Simulation summary

According to r2SCAN+rVV10//rev-vdW-DF2, solid Ga(C7H9O2)3 (C7H9O2 has SMILES CC(=O)C1=C([O-])CCC1) (molecular crystal, space group P21/c, 4 formula units per primitive cell, hypothetical packing copied from the Al analogue) (remark: the same calculation in rev-vdW-DF2 missed its lab check on differences between like compounds) has a static energy of sublimation ΔE_sub, phonons and molecular vibrations excluded of 197.3 kJ/mol and a heat of sublimation at 298 K (approximated as static energy − 2RT) of 192.4 kJ/mol.
At the harmonic transition-state theory on r2SCAN+rVV10//rev-vdW-DF2 level, *SiBr₂I → *SiBrI + *Br on C54-TiSi₂(111) (Si-terminated) (remark: the same calculation in rev-vdW-DF2 missed its lab check on barriers) shows a base-10 logarithm of the forward reaction rate constant in s⁻¹ at 200 °C of 10.7, a base-10 logarithm of the forward reaction rate constant in s⁻¹ at 300 °C of 11.0, a base-10 logarithm of the forward reaction rate constant in s⁻¹ at 400 °C of 11.2 and a log₁₀(k_−1/s⁻¹), reverse step, per site with θ = 1 for each reacting adsorbate, T = 300 °C of 10.2.
At the r²SCAN level, wurtzite Al₀.₆₇Sc₀.₃₃N containing 8.33 at.% boron relative to total cations ((0001) film at -1% biaxial strain, one quasi-random Al28Sc16B4N48 cell) (remark: not checked against measurements) shows a longitudinal wave velocity along the c axis at constant electric displacement of 8.38 km/s.
At the HSE06 (relaxed in HSE06) level, an O vacancy in amorphous InGaZnO4 (cooled at 3 K/ps) (Fermi level at the conduction band minimum, against ½O2) (remark: a learned potential made the glass; not checked against measurements) shows a SD over samples of E_f,min + Em,LR, q = +2 of 0.18 eV.
According to ωB97M-V/C-PCM//B3LYP-D4, the oxidative attack of aqueous H₂O₂, together with HF, on the Ge–Si bond of the SiGe model cluster GeH₂(SiH₃)-SiH₃ (3 further explicit waters, etchant at 1 mol/L, its parts already together, one-step oxidation) (remark: this method missed its lab check; the change with temperature is unreliable; ωB97M-V's barriers for Ge and SiGe are far above those from measured etch rates) has a log10 of the per-bond transition state theory rate in s⁻¹ at 80 °C with 1 M preformed etchant complex of -7.4.
According to r²SCAN, wurtzite GaN containing 25 at.% iron relative to total cations (stress-free, one quasi-random Ga36Fe12N48 cell) (remark: the same calculation in r2SCAN+rVV10 missed its lab check; the gap is narrow, which makes responses unsure; an electronic state is unsure) has an ε∞,⊥ of 6.38 and a high-frequency dielectric constant parallel to the c axis of 6.63.
At the transition-state theory on HSE06-D3(BJ)//r2SCAN+rVV10 level, (cyclopentadienyl)tris(dimethylamido)hafnium adsorbed on a full inhibitor layer of isopropanol (bound by iPrOH + OH* → C3H7O* + H2O; 5.0 per nm²) on amorphous HfO₂ surface with an OH density of 6.7 nm⁻² (1.19 nm² cell) (remark: not checked against measurements; one patch of a glass that a learned potential made; with estimated vibrations) shows an activation energy for molecular desorption from the Arrhenius equation at 250 °C of 0.70 eV, a log10 k_des (k_des in s⁻¹) for desorption of the intact molecule at 150 °C of 10.8 and a log10 k_des (k_des in s⁻¹) for desorption of the intact molecule at 250 °C of 12.4.
According to HSE06 ΔSCF, a Si atom (bonded to 4 O at 1.60 to 1.67 Å; 4.3 Å from the defect's centre; 1.1 Å into the amorphous SiO2 from the interface) at an O vacancy with added N (charge +3; spin moment 2 μB; 0.2 Å into the amorphous InGaZnO4 from the interface) in a stack of amorphous SiO₂/amorphous InGaZnO₄ heterostructure (remark: atoms' shifts narrowly missed their lab check; one small model of the interface; the mean of any spin-split line; includes a wider rearrangement of the stack; atoms move off their sites; the frozen core made Si's shifts 12% too large in test molecules) has a Si 2p binding energy shift relative to the average inside the defect-free amorphous SiO₂ of 0.90 eV.
At the r2SCAN+rVV10//rev-vdW-DF2 level, the reaction Ti(NH3)Cp2* → TiCp2* + NH3* on N/Ti-terminated TiN(100) (remark: the same calculation in rev-vdW-DF2 missed its lab check; the barrier may be far too high, as the path may not begin at the reactant's lowest pose) shows an ETS − EIS, with the adsorbed reactant as initial state of 0.73 eV.
At the HSE06 ΔSCF level, a Zr atom (bonded to 6 O at 2.00 to 2.30 Å; 2.5 Å from the defect's centre; 5.0 Å into the amorphous ZrO2 from the interface) at an O vacancy (charge +2; 3.1 Å into the amorphous ZrO2 from the interface) in a stack of amorphous ZrO₂/amorphous Al₂O₃ heterostructure (remark: atoms' shifts narrowly missed their lab check; one small model of the interface; includes a wider rearrangement of the stack) shows a Zr 3d binding energy shift relative to the average inside the defect-free amorphous ZrO₂ of 0.25 eV.
According to harmonic transition-state theory on rev-vdW-DF2, the reaction Rh(CH3)Cl2* + H* → RhCl2* + CH4* on Al/Rh-terminated RhAl(110) (remark: this method missed its lab check on barriers) has a log10 of the forward rate constant in s⁻¹ at 200 °C, per site at unit coverages of 5.6, a log10 of the forward rate constant in s⁻¹ at 300 °C, per site at unit coverages of 7.0, a log10 of the forward rate constant in s⁻¹ at 400 °C, per site at unit coverages of 8.0 and a log₁₀(k_−1/s⁻¹), reverse step, per site with θ = 1 for each reacting adsorbate, T = 300 °C of 1.5.
According to ωB97M-V//ωB97X-D3(BJ), the reactant complex (RC) of MoOCl₄(g) + cyclo[OSiH₂OSiH₂](g) → MoO(OSiH₂OSiH₂Cl)Cl₃(g) (singlet; second reactant: a molecular model of a siloxane ring of two Si; surface modeled: silica) (remark: not checked against measurements) has a ΔH_298 with respect to the isolated reactants of -78.9 kJ/mol.
At the transition-state theory on rev-vdW-DF2//r2SCAN+rVV10 level, the reaction HfCl4 → HfCl3* + Cl* at a full inhibitor layer of C6H6 (bound by C6H6 → C6H6*; 2.5 per nm²) on bare (0001) face of ruthenium (1.57 nm² cell, gas at 10 Pa) (remark: not checked against measurements; the inhibitors move aside, over an unknown barrier; with estimated vibrations) shows an Arrhenius activation energy of the surface reaction starting from the adsorbed state at 250 °C of 0.84 eV, a log10 k_fwd (k_fwd in s⁻¹, adsorbed reactant) at 250 °C of 3.9, a log10(k_−1/s⁻¹) for the reverse step at 250 °C of 8.2 and a log10 of the gross forward rate per site in s⁻¹ at 250 °C, not corrected for the reverse reaction of -5.4.
At the ωB97X-D3(BJ) level, gaseous VBr⁺ (quartet, cation of: vanadium monobromide) shows a ZPE correction of 0.024 eV and an ωe of 384 cm-1.
At the r2SCAN+rVV10 level, an SnS-type monolayer of SnS (relaxed from a polar start) (remark: not checked against measurements) shows a shortest tin–sulfur distance for 5-coordinate tin of 2.57 Å and a d_max(Sn–S) for 5-coordinated Sn of 3.29 Å.
At the r2SCAN+rVV10 level, interstitial C in zinc-blende GaSb [F-43m] shows a QTAIM charge of the C atom with the defect in the +1 charge state of -1.25 e, a QTAIM charge of the C atom with the defect in the 0 charge state of -1.36 e and a QTAIM charge of the C atom with the defect in the -1 charge state of -1.37 e.
According to ωB97X-D3(BJ), gaseous HfCl2(NH2)2 (name: diamidodichlorohafnium) has a stockholder (Hirshfeld) charge on Hf of 0.72 e, a Hirshfeld charge q(Cl) per atom of -0.23 e and a Hirshfeld partial charge of each amido group of -0.14 e.
At the rev-vdW-DF2 level, SiBrCH₃ on the Si-terminated (110) surface of Mo₃Si (remark: some starts fell apart, so it may be short-lived) shows a net charge of the adsorbed species by Bader analysis of -0.14 e, a ΔΦ upon adsorption (1 adsorbate per 1.35 nm²) of -0.23 eV and a highest unscaled harmonic adsorbate frequency ω_max of 3038 cm-1.
At the r2SCAN+rVV10 level, the initially bare (010) surface of α-MoO₃ after O → 2 F exchange at 3.1 O sites per nm² (1.29 nm² cell) (remark: a rebuilt layer, which a real surface needn't reach; the slab may be too thin) shows a mean q_Bader(Mo) before modification, lifted surface Mo bonded to 3 added F atoms of 2.80 e, a post-modification mean Bader charge, lifted surface Mo bonded to 3 added F of 2.99 e, a mean intact Mo–O back-bond length prior to modification for a raised surface Mo atom that binds 3 added F of 2.180 Å and a mean intact Mo–O back-bond length after modification for a raised surface Mo atom bound to 3 added F of 1.964 Å.
At the LAK ΔSCF on r2SCAN geometries level, an O atom (of a hydroxyl; neighbours In at 2.19 Å (which has 5 O), In at 2.24 Å (6 O), In at 2.32 Å (3 O); H at 1.008 Å; 1.01 Å from the defect) at interstitial H (charge -1; as a hydroxyl; nearest metals In at 2.4 Å, In at 2.6 Å, In at 2.6 Å, In at 2.9 Å and In at 3.0 Å) in amorphous In-Zn-O with In:Zn = 5:1 (remark: a learned potential made the glass; it may ionize in a larger cell; metals trap two of the electrons, and in HSE06 such forms are almost never as stable as charge +1; includes a lasting rearrangement of the glass; without the cell's charged background, about 0.2 eV higher per unit of positive charge) shows an O 1s core-level binding energy shift relative to the O average in the defect-free film of 1.52 eV.
According to r2SCAN+rVV10, HfCl4 adsorbed on a full inhibitor layer of butyltrihydroxysilane (bound by Si(nBu)(OH)3 + H* → SiC4H11O2* + H2O; 2.8 per nm²), less one molecule per cell, on amorphous SiO2 with 4.1 OH per nm² (1.45 nm² cell) (remark: one patch of a glass that a learned potential made; the slab has a lower form) has a shortest Cl–H distance between the molecule and an inhibitor (Cl in the molecule, H in the inhibitor) of 2.14 Å, a shortest hafnium–oxygen distance, from the molecule to the surface of 2.30 Å, a shortest Hf–O distance between the molecule and an inhibitor (Hf in the molecule, O in the inhibitor) of 2.27 Å, a precursor Hf height relative to the top of the undisturbed layer (highest heavy atom) of -2.4 Å and an adsorbate net charge from Bader analysis of -0.05 e.
According to LAK on r2SCAN geometries, an In atom (bonded to 4 O; to 5 O without the defect; 2.53 Å from the defect) at an O vacancy (charge +2; the missing O was bonded to 3 In and 1 Ga; nearest metals In at 2.1 Å, In at 2.5 Å, In at 2.5 Å, Ga at 2.8 Å and Ga at 3.7 Å) in amorphous phase of In-Ga-Zn-O with 3:2:1 cation stoichiometry (remark: such values missed their lab check, which had only other elements; a learned potential made the glass) has a C_Q(¹¹⁵In) of 224 MHz.
At the optB88-vdW//rev-vdW-DF2 level, CH2NH adsorbed on Mo(110) (remark: the same calculation in rev-vdW-DF2 missed its lab check on binding energies) shows a G_ads (harmonic), 10 Pa, 200 °C of -1.28 eV, a G_ads (harmonic), 10 Pa, 300 °C of -1.01 eV and a G_ads (harmonic), 10 Pa, 400 °C of -0.74 eV.
At the ωB97M-V//ωB97X-D3(BJ) level, the gas-phase dissociation GaCpMe2⁺ → GaCpMe + CH3⁺ (remark: not checked against measurements) shows a dissociation energy D_0 of 5.14 eV.